formula, symmetry, case, theory, remark, isotropic hyperfine parameter a for ¹⁷O [MHz], ¹⁷O anisotropic hfi parameter (A∥ − a)/2 [MHz], ¹⁷O NQCC [MHz], η, net spin within the atom's Voronoi cell [electrons], spin-up minus spin-down s occupation in the atom's PAW sphere [electrons]
HfO2, Pca21, "Y on Hf's site next to interstitial H, charge +1, spin 1/2, about C1 symmetry, nucleus: O with 2 Hf at 2.10 to 2.15 Å, 1 O at 2.36 Å and 1 Y at 2.39 Å, with the most spin", HSE06, the electron may be partly the host's own, -50.4, -99.5, -10.9, 0.13, 0.640, 0.011